r2SCAN predicts that the Nb₆GaSn (210) surface in Pm3̄, No. 200 has a WF of 4.23 eV.